First-principles data

According to r²SCAN ΔSCF, a Zn atom (neighbours O at 1.92, 1.99 and 2.00 Å; H at 1.58 Å; nearest metal In at 3.02 Å; 1.58 Å from the defect) at an O vacancy holding one H (charge -1; as H on metal; the missing O was bonded to 1 In, 1 Ga and 2 Zn; nearest metals Zn at 1.6 Å, In at 2.0 Å, In at 2.2 Å, Zn at 2.3 Å and Ga at 3.0 Å) in amorphous indium gallium zinc oxide with an atomic ratio of In:Ga:Zn = 4:2:3 (remark: not checked against measurements; a learned potential made the glass; it may ionize in a larger cell; metals trap two of the electrons, and in HSE06 such forms are almost never as stable as charge +1; without the cell's charged background, about 0.2 eV higher per unit of positive charge) has a ΔBE(Zn 2p) relative to the Zn mean in the defect-free film of -0.08 eV.

At the HSE06 ΔSCF on r²SCAN geometries level, a Zn atom (neighbours O at 2.02, 2.07, 2.10, 2.10, 2.22 and 2.36 Å; nearest metal Ga at 2.86 Å) in a-InGaZnO4 (pristine, quenched model 5) (remark: not checked against measurements; a learned potential made the glass) shows a ΔBE(Zn 2p) relative to the Zn mean in the defect-free film of -0.15 eV.

According to HSE06 ΔSCF on r²SCAN geometries, a Zn atom (neighbours O at 1.91, 1.95 and 2.02 Å; H at 1.72 Å; nearest metal Zn at 2.98 Å; 1.72 Å from the defect) at an O vacancy holding two H (charge +2; as one H on metal and a hydroxyl; the missing O was bonded to 1 In, 1 Ga and 2 Zn; nearest metals In at 1.8 Å, Zn at 2.0 Å, Zn at 2.2 Å, Ga at 2.4 Å and Zn at 3.6 Å) in amorphous In-Ga-Zn oxide (In:Ga:Zn = 2:1:1) (remark: not checked against measurements; a learned potential made the glass; without the cell's charged background, about 0.2 eV higher per unit of positive charge) has a ΔBE(Zn 2p) relative to the Zn mean in the defect-free film of 0.31 eV.

According to HSE06 ΔSCF on r²SCAN geometries, a Zn atom (neighbours O at 1.88, 2.01 and 2.02 Å; H at 1.63 Å; nearest metal Zn at 2.72 Å; 1.63 Å from the defect) at an O vacancy holding one H (charge -1; as H on metal; the missing O was bonded to 1 Ga and 2 Zn; nearest metals Zn at 1.6 Å, Zn at 1.7 Å, Zn at 2.1 Å, Zn at 2.2 Å and Zn at 3.3 Å) in amorphous indium gallium zinc oxide with an atomic ratio of In:Ga:Zn = 1:1:4 (remark: not checked against measurements; a learned potential made the glass; it may ionize in a larger cell; metals trap two of the electrons, and in HSE06 such forms are almost never as stable as charge +1; includes a lasting rearrangement of the glass; without the cell's charged background, about 0.2 eV higher per unit of positive charge) has a ΔBE(Zn 2p) relative to the Zn mean in the defect-free film of 0.21 eV.

According to LAK ΔSCF on r²SCAN geometries, a Zn atom (neighbours O at 1.91, 1.94, 2.05 and 2.07 Å; nearest metal Zn at 2.86 Å; 2.52 Å from the defect) at interstitial H (charge +1; as a hydroxyl; nearest metals Zn at 2.5 Å, Zn at 2.5 Å, Zn at 2.5 Å, Zn at 2.6 Å and Zn at 2.7 Å) in amorphous In-Zn oxide (In:Zn = 1:3) (remark: not checked against measurements; a learned potential made the glass; without the cell's charged background, about 0.2 eV higher per unit of positive charge) has a ΔBE(Zn 2p) relative to the Zn mean in the defect-free film of -0.13 eV.

According to LAK ΔSCF on r²SCAN geometries, a Zn atom (neighbours O at 1.96, 1.97, 1.97 and 1.98 Å; nearest metal In at 2.94 Å; 2.2 Å from the defect) at an O vacancy (charge +2; the missing O was bonded to 2 In and 1 Zn; nearest metals In at 2.1 Å, Zn at 2.2 Å, In at 2.3 Å, Zn at 2.9 Å and In at 2.9 Å) in In-Zn-O in the amorphous phase (In:Zn at. ratio 1:1) (remark: not checked against measurements; a learned potential made the glass; without the cell's charged background, about 0.2 eV higher per unit of positive charge) has a ΔBE(Zn 2p) relative to the Zn mean in the defect-free film of 0.22 eV.

At the PBEsol ΔSCF on r²SCAN geometries level, the Sn–vacancy complex (Sn_Zn–v_O) in wurtzite ZnO (P6_3mc) (charge +2, atom: Zn with 3 O at 1.90 to 1.92 Å, 2.2 Å from the defect) (remark: such values missed their lab check, which had only other elements) shows a Zn 2p core-level binding energy shift from the defect-free crystal of 1.38 eV.

According to LAK ΔSCF on r²SCAN geometries, a Zn atom (with a share of the trapped electrons; neighbours O at 1.91 and 1.93 Å; nearest metal In at 2.57 Å; 4.62 Å from the defect) at interstitial H (charge -1; as a hydroxyl; nearest metals In at 2.6 Å, Ga at 2.6 Å, Ga at 2.8 Å, In at 2.8 Å and In at 3.1 Å) in amorphous indium gallium zinc oxide with an atomic ratio of In:Ga:Zn = 10:1:1 (remark: not checked against measurements; a learned potential made the glass; it may ionize in a larger cell; metals trap two of the electrons, and in HSE06 such forms are almost never as stable as charge +1; includes a lasting rearrangement of the glass; without the cell's charged background, about 0.2 eV higher per unit of positive charge) has a ΔBE(Zn 2p) relative to the Zn mean in the defect-free film of 0.53 eV.

At the HSE06 ΔSCF on r²SCAN geometries level, a Zn atom (neighbours O at 1.91, 1.94 and 2.01 Å; H at 1.68 Å; nearest metal Zn at 2.91 Å; 1.68 Å from the defect) at interstitial H (charge -1; as H on metal; nearest metals Zn at 1.7 Å, In at 2.0 Å, In at 2.8 Å, In at 3.0 Å and Zn at 3.1 Å) in amorphous indium gallium zinc oxide with an atomic ratio of In:Ga:Zn = 5:1:6 (remark: not checked against measurements; a learned potential made the glass; usually not the lowest form at this charge; without the cell's charged background, about 0.2 eV higher per unit of positive charge) shows a ΔBE(Zn 2p) relative to the Zn mean in the defect-free film of -0.11 eV.

According to r²SCAN ΔSCF, a Zn atom (neighbours O at 2.00, 2.01 and 2.02 Å; H at 1.66 Å; nearest metal Ga at 3.06 Å; 1.66 Å from the defect) at an O vacancy holding one H (charge +1; as H on metal; the missing O was bonded to 3 In and 1 Zn; nearest metals Zn at 1.8 Å, In at 2.1 Å, In at 2.5 Å, In at 2.6 Å and Zn at 3.6 Å) in amorphous indium gallium zinc oxide with an atomic ratio of In:Ga:Zn = 3:1:2 (remark: not checked against measurements; a learned potential made the glass; without the cell's charged background, about 0.2 eV higher per unit of positive charge) has a ΔBE(Zn 2p) relative to the Zn mean in the defect-free film of 0.16 eV.

According to LAK ΔSCF on r²SCAN geometries, a Zn atom (with a share of the trapped electrons; neighbours O at 1.93 and 1.98 Å; nearest metal Zn at 2.53 Å; 1.45 Å from the defect) at an O vacancy (charge 0; the missing O was bonded to 4 Zn; nearest metals Zn at 1.5 Å, Zn at 1.7 Å, Zn at 2.0 Å, Zn at 2.1 Å and Zn at 2.8 Å) in Ga-Zn-O in the amorphous phase (Ga:Zn at. ratio 1:5) (remark: not checked against measurements; a learned potential made the glass) has a ΔBE(Zn 2p) relative to the Zn mean in the defect-free film of 0.63 eV.